Calculated properties

[r2SCAN+rVV10 with HSE06 band edges] tetragonal tin monoxide, rhodium-on-tin substitution (remark: an unsure finite-size correction; less sure for a partly filled d or f shell; a charge may not be stable; this method missed its lab check): (0/-1) defect level above the top of the valence band = 0.19 eV, (0/-1) defect level below the bottom of the conduction band = 0.08 eV